{"formula": "Si(110) covered with hydrogen except at the reacting site", "case": "band of the Si-H stretch of SiH bonded to three Si (one mode per cell) at the reacting site after the step GeH3* → GeH* + H2(g) (at two bonded surface atoms (Si-GeH3 and Si-H)), simulation cell of 1.3 nm²", "xc": "DFT-PBEsol", "remark": "not checked against measurements; the product may have lower forms", "IR band intensity per simulation cell (electric field along the surface normal) [km/mol]": 2.8}
{"formula": "amorphous SiO2 with 4.1 F per nm²", "case": "O atom (in C3H6O; bonded to C, and to Si of the surface) of reacted acetone (inserted into a surface Si-O bond), coverage 0.69 per nm²", "xc": "r2SCAN on r2SCAN+rVV10 geometries", "remark": "one small patch, and a learned potential made the glass; the surface is metastable, as it has a lower form; other products may be lower", "ground-state Bader charge of O [e]": -1.41, "final-state partial charge on O from Bader analysis, including the charge of the core hole [e]": -0.80, "screening electrons gained by the adsorbate with the core hole (Bader count, which overstates charge transfer)": 0.24}
{"formula": "the reaction Al(CH3CH(CH2)CH3)2Cl* → Al(CH3CH(CH2)CH3)Cl* + CH3CH(CH2)CH3* on Al/Rh-terminated RhAl(110)", "xc": "rev-vdW-DF2", "remark": "this method missed its lab check; an adsorbate has partly split", "activation barrier relative to the adsorbed reactant [eV]": 0.47}
{"formula": "O interstitial in amorphous In-Ga-Zn-O (In:Ga:Zn = 3:1:2)", "case": "averaged over sites", "xc": "HSE06 (relaxed in HSE06)", "remark": "a learned potential made the glass; not checked against measurements, and a related check on crystals missed", "(-/0) thermodynamic transition level below the conduction band edge [eV]": 0.30, "(2-/-) thermodynamic transition level below the conduction band edge [eV]": 1.20, "(2-/0) thermodynamic transition level above the valence band edge [eV]": 1.50, "(-/0) thermodynamic transition level above the valence band edge [eV]": 1.95, "(2-/-) thermodynamic transition level above the valence band edge [eV]": 1.05}
{"formula": "P in place of one Ir atom 0.3 Å below the Al/Ir-terminated IrAl(110) surface", "case": "P relaxes off the site", "xc": "rev-vdW-DF2", "remark": "this method missed its lab check on pure metals", "E_form(P_Ir) with respect to PH3(g) − 3/2 H2(g) and solid Ir [eV]": 0.66, "E_segr from a like site at 4.4 Å depth to this site (negative if exothermic) [eV]": -2.22}
{"formula": "ZrCl4 precursor or reactant on an unpassivated β-Ga2O3(010) surface", "case": "not dissociated, surface concentration 0.73E14 cm-2", "xc": "r2SCAN+rVV10", "remark": "not checked against measurements; the surface is metastable, as it has a lower form; at best metastable, as a reacted form is lower in r2SCAN+rVV10; a bond of the surface opens", "E_slab+ads − E_slab − E_ads,free [eV]": -3.87}
{"formula": "CNH2* → CNH* + H* on Ru/Si-terminated RuSi(110) with the CsCl structure", "xc": "harmonic transition-state theory on optB88-vdW//rev-vdW-DF2", "remark": "the same calculation in rev-vdW-DF2 missed its lab check on barriers", "decadic logarithm of the forward rate coefficient in s⁻¹ at 200 °C": 1.0, "decadic logarithm of the forward rate coefficient in s⁻¹ at 300 °C": 3.2, "decadic logarithm of the forward rate coefficient in s⁻¹ at 400 °C": 4.7, "log10(k_rev/s⁻¹) at 300 °C, per site at unit coverages": 0.7}
{"formula": "elementary step Al(CH3CH(CH2)CH3)2* + ScI3* → Al(CH3CH(CH2)CH3)2I* + ScI2* on Al3Sc(111) with mixed Al/Sc termination", "xc": "harmonic transition-state theory on rev-vdW-DF2", "remark": "this method missed its lab check on barriers; close to its periodic image, so may depend on the cell's size", "log10 of the forward rate coefficient in s⁻¹ per surface site at 200 °C, for unit coverages of the reactants": -2.2, "log10 of the forward rate coefficient in s⁻¹ per surface site at 300 °C, for unit coverages of the reactants": 0.4, "log10 of the forward rate coefficient in s⁻¹ per surface site at 400 °C, for unit coverages of the reactants": 2.2}
{"formula": "diamond-cubic germanium", "case": "substitutional chromium impurity (CrGe), ground-state configuration in each charge state", "xc": "DFT-HSE06", "(-/0) thermodynamic transition level above the valence band edge [eV]": 0.39, "pressure coefficient of the energy separation from the VBM up to the (0/-1) level [meV/GPa]": 3, "linear pressure coefficient of E_CBM − ε(0/-1) [meV/GPa]": 47, "experiment": "Ge (Fd-3m): defect level above the valence band 0.12 eV (for Cr, 300 K, acceptor)"}
{"formula": "bare monoclinic HfO2(-111)", "case": "Zr atom (bonded to 4 Cl, and to 2 O of the surface) of intact adsorbed ZrCl4, coverage 0.76 per nm²", "xc": "PBEsol ΔSCF on r2SCAN+rVV10 geometries", "remark": "not checked against measurements; partly dissociated, with a bond stretched by over 18%; less sure for a transition metal in a compound", "Zr 3d5/2 binding energy shift relative to Zr bonded to 4 Cl in gas-phase ZrCl4 [eV]": -1.84}
{"formula": "amorphous In-Ga-Zn oxide (In:Ga:Zn = 4:2:3)", "case": "O atom (bonded to 2 In and 2 Zn; 3.32 Å from the defect) at an O vacancy holding one H (charge -1; as H on metal; the missing O was bonded to 1 In, 1 Ga and 1 Zn; nearest metals Ga at 1.4 Å, In at 1.8 Å, Zn at 2.2 Å, In at 3.2 Å and Zn at 3.3 Å)", "xc": "DFT-r2SCAN", "remark": "not checked against measurements; a learned potential made the glass; it may ionize in a larger cell; metals trap two of the electrons, and in HSE06 such forms are almost never as stable as charge +1; without the cell's charged background, about 0.2 eV higher per unit of positive charge; with the core hole its sign may differ", "initial-state oxygen 1s core-electron binding energy minus its mean value in the film without defects [eV]": 0.24, "initial-state ΔBE(O 1s) vs. the same atom without the defect [eV]": 0.09}
{"formula": "gaseous chlorine trifluoride (ClF3)", "case": "Cl atom (bonded to 3 F), isolated molecule", "xc": "r2SCAN on r2SCAN+rVV10 geometries", "ground-state Bader charge of Cl [e]": 1.32, "final-state partial charge on Cl from Bader analysis, including the charge of the core hole [e]": 1.40}
{"formula": "La- and Ta-codoped o-HfO2 (Pca2₁), La at 6.25% and Ta at 6.25% of the cation sublattice", "case": "zero stress, one Hf28La2Ta2O64 SQS supercell, best unconstrained minimum-energy path found for switching 32 f.u.", "xc": "HSE06 on r2SCAN+rVV10 geometries", "remark": "not checked against measurements; the saddle is unconfirmed", "polarization reversal barrier [meV per formula unit]": 33.6}
{"formula": "gas-phase dissociative ionization e⁻ + BMe2Br → BMeBr⁺ + CH3 + 2 e⁻", "xc": "r2SCAN-D4//ωB97X-D3(BJ)", "remark": "not checked against measurements", "thermochemical threshold Eth(0 K) [eV]": 10.85}
{"formula": "non-crystalline In–Ga–Zn oxide with [In]:[Ga]:[Zn] = 2:1:2", "case": "In atom (bonded to 6 O at 2.08 to 2.50 Å), non-defective cell, melt-quench realization 3", "xc": "r2SCAN with semicore states", "remark": "such values missed their lab check, which had only other elements; a learned potential made the glass", "¹¹⁵In nuclear quadrupole coupling constant (C_Q) [MHz]": 226}
{"formula": "an isolated pair of neutral Mo and Cs atoms", "case": "lowest electronic state found, spin-unrestricted", "xc": "scalar-relativistic r2SCAN", "total spin squared ⟨S²⟩ at an interatomic distance of 0.35 Å": 0.75, "total spin squared ⟨S²⟩ at an interatomic distance of 0.4 Å": 3.76, "total spin squared ⟨S²⟩ at an interatomic distance of 0.45 Å": 3.76, "total spin squared ⟨S²⟩ at an interatomic distance of 0.5 Å": 3.76, "total spin squared ⟨S²⟩ at an interatomic distance of 0.6 Å": 0.75, "total spin squared ⟨S²⟩ at an interatomic distance of 0.7 Å": 3.79}
{"formula": "Co + Mo system (two neutral atoms in free space)", "case": "lowest potential curve found, separated-atom asymptote set to zero", "xc": "scalar-relativistic MP2", "remark": "not checked against measurements", "V(r = 0.7 Å) [eV]": 533.4, "V(r = 0.8 Å) [eV]": 295.5, "V(r = 0.9 Å) [eV]": 169.7, "V(r = 1 Å) [eV]": 98.48, "V(r = 1.1 Å) [eV]": 56.20}
{"formula": "BN (boron nitride)", "sg": "F-43m", "case": "hydrogen dopant on a nitrogen site (HN), net charge -2, off-centre H in the optimised geometry, akin to an interstitial with an adjacent vacancy", "xc": "DFT-PBEsol", "remark": "from a small supercell, whose images affect the defect strongly; rough, as a distortion around the defect is nearly unstable", "stretching constant k(H–N) for the nearest N among atoms neighboring H or its starting site [eV/Å²]": 24.2, "H–N stretching force constant for the 2nd to 3rd nearest N atoms among the neighbors of H and of its initial site [eV/Å²]": -0.8, "stretching constant k(H–B) for the nearest B among atoms neighboring H or its starting site [eV/Å²]": 0.8, "H–B stretching force constant for the 2nd nearest B atom among the neighbors of H and of its initial site [eV/Å²]": 3.1, "H–B stretching force constant for the 3rd to 4th nearest B among the neighbors of H and of its initial site [eV/Å²]": 0.1, "longitudinal spring constant between hydrogen and its 5th nearest boron atom among the neighbors of its relaxed and initial positions [eV/Å²]": -0.2}
{"formula": "electron-impact cracking of CrOCl gas to CrCl⁺ + O + 2e⁻", "xc": "CCSD(T)//ωB97X-D3(BJ)", "remark": "not checked against measurements; some of this molecule's thresholds have a large triples correction", "thermochemical threshold Eth(0 K) [eV]": 13.40}
{"formula": "heavily doped SiGe (F-43m) with 3.7% substitution of Ge by Ga ([Ga] = 8.7×10²⁰ cm⁻³)", "case": "ordered alloy, neutral dopants in a periodic supercell, undoped r2SCAN lattice parameters, without SOC", "xc": "TASK on r2SCAN geometries", "remark": "the same calculation in HSE06 missed its lab check", "computed change in Eg on adding as many holes to the undoped host in jellium [eV]": 0.021, "Drude effective mass of the pure host with as many valence-band holes on a homogeneous negative background [m_0]": 0.302, "unscreened plasma energy of the undoped host at the same hole concentration with a jellium background [eV]": 1.99}
{"formula": "gas-phase reaction As(OEt)3 → As(OH)(OEt)2 + C2H4", "xc": "CCSD(T)//PBE0-D3(BJ)", "remark": "not checked against measurements", "single-step barrier height in enthalpy at 298 K [kJ mol⁻¹]": 250.1}
{"formula": "rutile TiO2 with 2 Al for Ti and 1 O vacancy in 16 formula units", "case": "lowest arrangement found, (110) film at -1% biaxial strain, space group Fmm2", "xc": "r2SCAN+rVV10", "remark": "not checked against measurements; the rutile cell can't hold a distortion that may lower it; for one orientation of the dopants", "Ti effective coordination number": 5.6, "maximum Ti displacement from the ideal position [Å]": 0.40, "maximum O displacement from the ideal position [Å]": 0.18}
{"formula": "single Mo adatom at a close-packed step on Mo(110) with Co in every other edge site", "xc": "transition-state theory on RPBE with PBEsol's prefactor", "remark": "the same calculation in r2SCAN+rVV10 missed its lab check on barriers; the added element's arrangement is assumed; the prefactor is assumed, and may be tenfold off", "exchange rate per path for step descent at 25 °C [s⁻¹]": 9.4e+06, "exchange rate per path for step descent at 100 °C [s⁻¹]": 1.1e+08, "exchange rate per path for step descent at 250 °C [s⁻¹]": 1.9e+09, "exchange rate per path for step descent at 400 °C [s⁻¹]": 9.1e+09}
{"formula": "Mg + La system (two neutral atoms in free space)", "case": "spin treatment: unrestricted, state: lowest found", "xc": "scalar-relativistic r2SCAN", "net number of unpaired spins at a separation of 1.2 Å": 5, "net number of unpaired spins at a separation of 1.3 Å": 3, "net number of unpaired spins at a separation of 1.4 Å": 3, "net number of unpaired spins at a separation of 1.5 Å": 3, "net number of unpaired spins at a separation of 1.6 Å": 3, "net number of unpaired spins at a separation of 1.8 Å": 1}
{"formula": "rutile-phase TiO2 containing 1 Y in place of Ti and 1 F in place of O per 16 formula units", "case": "lowest-energy configuration found, relaxed to zero stress, space group Cm, parent rutile axes with a ≤ b", "xc": "r2SCAN+rVV10", "remark": "not checked against measurements; the rutile cell can't hold a distortion that may lower it; functionals disagree on how polar it is; the cell is polar, so this may be a frozen ferroelectric's response; undoped rutile TiO2 comes out much too soft; includes local shifts around the defects", "ionic dipole moment per unit volume from formal charges [μC/cm²]": 3.0}
{"formula": "Cu(hfac)2 adsorbed on Al-terminated θ-CuAl2(001) precovered with 2.7 C2H5 per nm²", "case": "1.83 nm² cell, hfac: hexafluoroacetylacetonate", "xc": "r2SCAN+rVV10//rev-vdW-DF2", "remark": "the same calculation in rev-vdW-DF2 missed its lab check on clean surfaces; the surface itself rearranges; it may split as it lands; it binds differently on the clean surface", "adsorption energy relative to that on the clean surface (positive = destabilized) [eV]": 0.21}
{"formula": "Si-N bond breaking in silicon nitride (modeled by the cluster Si(NHSiH3)3-NH2) by an aqueous etchant of HF plus HCl", "case": "associative reaction path, 1 M etchant as a preformed complex, 3 added explicit waters", "xc": "LC-ωPBE-D3(BJ)/SMD//B3LYP-D4", "remark": "this method missed its lab check; ωB97M-V's Si-N barriers are far below those from measured etch rates", "overall free-energy barrier ΔG‡ (25 °C, largest climb from the reactants or any earlier minimum) [kJ mol⁻¹]": 42.7, "log10 k (Eyring, per bond, k in s⁻¹, 25 °C, 1 M preassociated etchant)": 5.3}
{"formula": "non-crystalline In–Ga–Zn oxide with [In]:[Ga]:[Zn] = 2:3:1", "case": "In atom (neighbours O at 2.05, 2.09, 2.13, 2.34 and 2.38 Å; nearest metal Ga at 3.18 Å; 2.23 Å from the defect) at an O vacancy (charge +1; the missing O was bonded to 2 In and 2 Ga; nearest metals Ga at 1.8 Å, Ga at 2.1 Å, In at 2.2 Å, In at 2.5 Å and Zn at 3.3 Å)", "xc": "HSE06 on r2SCAN geometries", "remark": "not checked against measurements; a learned potential made the glass; this method's Ga and In couplings were 30 to 70% too small in two measured radicals; the isotropic part lacks core polarization; this form is never the stable one in HSE06", "a_iso(¹¹⁵In) [MHz]": 167, "A_min(¹¹⁵In) (hyperfine principal value of smallest magnitude) [MHz]": 158, "¹¹⁵In hyperfine interaction along the principal axis of second-strongest coupling [MHz]": 160, "¹¹⁵In hyperfine interaction along the principal axis of strongest coupling [MHz]": 182}
{"formula": "non-crystalline In–Ga–Zn oxide with [In]:[Ga]:[Zn] = 1:3:6", "case": "O atom (bonded to 3 Ga; 2.92 Å from the defect) at an O vacancy holding one H (charge +1; as H on metal; the missing O was bonded to 1 Ga and 3 Zn; nearest metals Ga at 1.7 Å, Zn at 2.1 Å, Zn at 2.4 Å, Zn at 2.8 Å and Zn at 3.3 Å)", "xc": "LAK on r2SCAN geometries", "remark": "such values missed their lab check; a learned potential made the glass", "¹⁷O quadrupolar coupling constant C_Q [MHz]": 5.09}
{"formula": "gaseous GeH3F", "case": "name: fluorogermane", "xc": "CCSD(T)//ωB97X-D3(BJ)", "remark": "not checked against measurements", "adiabatic ionisation potential (AIP) for forming the rearranged cation [eV]": 10.25}
{"formula": "CH2CHCHC* → CHCHCHC* + H* on Ru(10-11)", "xc": "harmonic transition-state theory on optB88-vdW//rev-vdW-DF2", "remark": "the same calculation in rev-vdW-DF2 missed its lab check on barriers", "decadic logarithm of the forward rate coefficient in s⁻¹ at 200 °C": 9.7, "decadic logarithm of the forward rate coefficient in s⁻¹ at 300 °C": 10.3, "decadic logarithm of the forward rate coefficient in s⁻¹ at 400 °C": 10.8, "log10(k_rev/s⁻¹) at 300 °C, per site at unit coverages": 6.2}
{"formula": "HNEtMe adsorbed on bare monoclinic ZrO2(-111)", "case": "not dissociated, surface concentration 0.75E14 cm-2", "xc": "rev-vdW-DF2//r2SCAN+rVV10", "E_slab+ads − E_slab − E_ads,free [eV]": -1.41}